interstitial H in amorphous In-Al oxide (In:Al = 2:1), charge -1, as a hydroxyl whose O is bonded to Al at 1.84 Å, Al at 1.87 Å, with the next O 1.68 Å from H
functional: r2SCAN meta-GGA
remark: a learned potential made the glass; this method's wavenumbers just missed their lab check
harmonic O-H stretch wavenumber: 3062 cm-1
O-H bond length: 0.994 Å
Bader charge of H: 0.63 e

interstitial H in amorphous In-W-Zn oxide (In:W:Zn = 3:1:2), charge -1, as a hydroxyl whose O is bonded to Zn at 1.97 Å, Zn at 2.07 Å, In at 2.28 Å, with the next O 1.79 Å from H
functional: r2SCAN meta-GGA
remark: a learned potential made the glass; this method's wavenumbers just missed their lab check
harmonic O-H stretch wavenumber: 3336 cm-1
O-H bond length: 0.985 Å
Bader charge of H: 0.60 e

interstitial hydrogen in amorphous SnO2, charge state -1, H forms a hydroxyl on an O with two Sn neighbours (2.05, 2.25 Å), nearest other O 1.97 Å from H
functional: r2SCAN meta-GGA
remark: a learned potential made the glass; this method's wavenumbers just missed their lab check
harmonic O-H stretch wavenumber: 3407 cm-1
O-H bond length: 0.982 Å
Bader charge of H: 0.61 e

hydrogen interstitial defect in a-In-Ge-O, In/Ge = 5/1, q = +1, O–H group with O–In = 2.10, 2.18, 2.50 Å and H···O = 1.54 Å to the next O
functional: r2SCAN meta-GGA
remark: a learned potential made the glass; this method's wavenumbers just missed their lab check
harmonic O-H stretch wavenumber: 2663 cm-1
O-H bond length: 1.019 Å
Bader charge of H: 0.63 e